According to PBEsol, YPtNi [Imma] (remark: without LO-TO splitting) has a top optical phonon of 266 cm-1.